DFT results

hybrid DFT (HSE06) predicts that strontium lutetium tantalum sulfide (Sr2LuTaS6) (P2_1/c) has a V/N of 22.9 A^3/atom.